Calculated properties

formula; space group; system; theory; result
Hg2MgSeTe2; #156; substitutional silver impurity at the mercury site (next to 3 Se and 1 Te), dopant: Ag, 25%; PBE; calculated HOMO-LUMO gap 0.000 eV
AgAlSSe; Cc; (010) surface, 12.2 Å film; PBE; VBM depth below vacuum 5.8 eV
SrPd2Ge2; I4/mmm; -; LDA; average DOS within approximately ±0.4 eV of the Fermi level 0.546 states/eV per atom
SrMgC2O6; Pmc21; -; PBE; "harmonic average of the effective mass of holes over crystal directions 2.520 m0; polycrystalline shear modulus in the Voigt-Reuss-Hill approximation 24.16 GPa; Young's modulus (Voigt–Reuss–Hill average) 64.42 GPa; max. Γ phonon freq. (computed cell) 1576 1/cm; Voigt-Reuss-Hill Poisson ratio ν_VRH 0.334; longitudinal sound velocity vl (polycrystalline) 5.415 km s⁻¹"